r2SCAN meta-GGA gives the (111) facet of Nd₂Ge₂O₇ in Fd3̄m (remark: may be polar) a specific surface energy of 1.40 J m-2.
r2SCAN meta-GGA predicts that the (141) facet of Cr₅B₄ in Immm has a specific surface energy of 2.76 J m-2.
r2SCAN meta-GGA predicts that the (10-11) surface of Sr3V2O8 in R-3m has a specific surface energy of 0.74 J m-2.
r2SCAN meta-GGA predicts that the (20-3) surface of Y6Mg6N4Se7Br2F2 in C2/m has a specific surface energy of 0.55 J m-2.
r2SCAN meta-GGA predicts that the (041) facet of KMg₄P₃ in Cmcm has a specific surface energy of 0.64 J m-2.
r2SCAN meta-GGA gives the (001) surface of CdAl16Sn7O32 in Pm a specific surface energy of 1.02 J m-2.
r²SCAN+D4 predicts that the (001) surface of H2BPO5 in P1 (remark: may be polar) has a specific surface energy of 0.76 J m-2.
r2SCAN meta-GGA predicts that the (111) facet of LiIrPd₃Zn₃ in Cmme has a specific surface energy of 1.56 J m-2.
r2SCAN meta-GGA gives the (211) facet of MoCoGe in F4̄3m a specific surface energy of 1.90 J m-2.
r²SCAN+rVV10 gives the (100) facet of MgBeSe₂ in Pna2₁ a specific surface energy of 0.58 J m-2.
r2SCAN meta-GGA gives the (114) facet of Ir₈ZnGa₅As in P4mm a specific surface energy of 1.55 J m-2.
r2SCAN meta-GGA predicts that the (120) surface of W2NiRhB2 in Pmn21 (no spin) has a specific surface energy of 2.73 J m-2.
r2SCAN meta-GGA predicts that the (010) facet of TaNbCu₂Al₂ in Amm2 has a specific surface energy of 2.24 J m-2.
r²SCAN+rVV10 gives the (111) facet of Cu₂Te₃ in C2/m a specific surface energy of 0.38 J m-2.
r2SCAN meta-GGA gives the (100) facet of GaSnTaO₆ in P4₂nm a specific surface energy of 1.32 J m-2.
r2SCAN meta-GGA gives the (101̄3) facet of CaAl₃ in P6₃/mmc a specific surface energy of 0.94 J m-2.
r2SCAN meta-GGA predicts that the (100) surface of TaW3Ir4Pt4 in Amm2 has a specific surface energy of 2.31 J m-2.
r2SCAN meta-GGA predicts that the (510) facet of CuMg₄O₅ in Pnnm has a specific surface energy of 0.98 J m-2.
r2SCAN meta-GGA predicts that the (101̄0) facet of CsNO₂ in P3₁21 has a specific surface energy of 0.16 J m-2.
r²SCAN+rVV10 predicts that the (213̄0) facet of wurtzite MgSe in P6₃mc has a specific surface energy of 0.61 J m-2.
r2SCAN meta-GGA predicts that the (001) facet of W₅Ni₂Rh₂Ir₇ in Pm (no spin) has a specific surface energy of 2.66 J m-2.
r2SCAN meta-GGA gives the (310) facet of Pb₇Hf₃O₂₀ in P2/c a specific surface energy of 1.18 J m-2.
r2SCAN meta-GGA gives the (111) facet of CaScGaO₄ in Pnma a specific surface energy of 1.45 J m-2.
r2SCAN meta-GGA gives the (101̄0) facet of Sc₂WOs₃ in P3̄m1 a specific surface energy of 2.61 J m-2.
r²SCAN+rVV10 gives the (150) facet of Cu₂HgZn₅Al₂Te₁₀ in C2 a specific surface energy of 0.48 J m-2.
r²SCAN+rVV10 predicts that the (011) facet of Ba₂BiAlSeS₄ in Pnma has a specific surface energy of 0.40 J m-2.
r2SCAN meta-GGA gives the (3-1-21) surface of MnW6O12 in R-3 a specific surface energy of 1.52 J m-2.
r²SCAN+rVV10 gives the (101) facet of Be₄Sb₂Te₃ in I4₁/amd a specific surface energy of 0.66 J m-2.
r2SCAN meta-GGA gives the (11-21) surface of Mg16TeSe12S3 in P63/mmc a specific surface energy of 0.58 J m-2.
r2SCAN meta-GGA predicts that the (100) facet of Ba₂HfZrN₄ in I4̄ has a specific surface energy of 1.49 J m-2.
DFT (PBEsol) gives the (001) facet of Co₆Ir₄Zn₂Ga₇Al in C2/m a specific surface energy of 1.83 J m-2.
r2SCAN meta-GGA gives the (001) facet of Nb₂Ni₈TlSb₂ in I4/mmm (no spin) a specific surface energy of 0.28 J m-2.